DFT results

Formula	Symmetry	Case	Method	Remark	Result
cubic CoSi2	Fm-3m, cubic	freestanding (111) thin film (t = 0.92 nm), 9 atomic layers, both faces Si-terminated and cut 0.77 Å above the next Co layer, 300 K, current along [10-1]	r2SCAN meta-GGA	not checked against measurements	ballistic conductance per width 11.8 G₀/nm; ballistic conductance per cross-sectional area 0.991 ×10¹⁵ S/m²; ratio to the bulk's ballistic conductance per area 1.24; ratio to the bulk's conductivity (at the same constant relaxation time) 0.778
MoP	P-6m2	free-standing 1.12 nm thick (10-10) film, 8 atomic layers, unlike faces with the top one P-terminated, with 9.7 Cl atoms/nm² adsorbed in an ordered layer on the top face, 300 K, current along [1-210]	PBEsol + non-self-consistent spin-orbit coupling on rescaled r2SCAN geometries	not checked against measurements; the adsorbed atoms are so close that they probably repel and overlap	ballistic conductance per width 7.62 G₀/nm; ballistic conductance per cross-sectional area 0.530 ×10¹⁵ S/m²; ratio to the bulk's ballistic conductance per area 0.845; ratio to the bulk's conductivity (at the same constant relaxation time) 0.578; ratio to the clean film's ballistic conductance (along the same crystal direction) 0.949